trisilylamine adsorbed on amorphous HfO2 with 6.7 F per nm², coverage 0.84 per nm², intact; r2SCAN+rVV10 (remark: one small patch, and a learned potential made the glass; the surface is metastable, as it has a lower form); closest bonding distance of adsorbate N to surface Hf: 2.54 Å; largest Δr(Si–N) upon adsorption: 0.061 Å; largest Δr(Si–H) upon adsorption: -0.012 Å